[GGA-PBEsol] Mn2SSe (R-3m, No. 166), neutral S-on-Se antisite defect (SSe), 28-atom cell, from the pure elements: ΔE_f = -0.35 eV
[EAM (force field)] W5Mo2 (Fmmm), (100) surface, 7.9 Å film: surface energy γ = 2.84 J/m²
[GGA-PBEsol] B2 NiMn(1 1 0) surface (Pm-3m, No. 221), 12.2 Å film: ⟨d_NN⟩ = 2.449 angstrom, slab thickness between the outermost nuclei = 10.29 angstrom, shortest interatomic contact = 2.374 angstrom
[PET-MAD-S 1.6 (machine-learned potential)] Al3PSb2 (Cm, No. 8), As-for-P substitution (AsP), 1 in 5: substitution energy E_sub = 0.09 eV